Calculated properties

| Crystal | Symmetry | Case | Theory | Remark | Result |
|---|---|---|---|---|---|
| TiSSe | P63mc | - | DFT (LDA) | - | near-Fermi-level density of states (DOS, window half-width ≈ 0.2 eV) 0.295 states/eV per atom |
| CuSnO2 | P4mm | sheet, 2 layers | RPBE+D3 | doubtful | near-Fermi-level density of states (DOS, window half-width ≈ 0.2 eV) 0.288 states/eV per atom |
| Ni3Sn3Bi (010) | Cm | d_slab = 8.2 Å | r2SCAN+rVV10 | - | near-Fermi-level density of states (DOS, window half-width ≈ 0.2 eV) 0.639 states/eV per atom |
| Ta2NbC3 (001) | Immm | d_slab = 9.4 Å | DFT (PBEsol) | - | WF 4.12 eV |
| In2Al2GaAs5 | C2 | - | PET-MAD-S 1.6 (machine-learned potential) | - | formation enthalpy -0.48 eV atom⁻¹ |
| BaCa2F6 | Immm | - | DFT (PBE) | - | volume per atom 16.1 Å^3/atom |
| Sc2InN3 (001) | Immm | d_slab = 19.4 Å | DFT (PBE) | - | E_surf 2.51 J/m² |
| WMoS2Se2 | P-6m2 | Bi_Mo defect, 1 out of 4 | DFT (LDA) | doubtful: it includes the strain energy of another functional's geometry | substitutional energy 5.61 eV |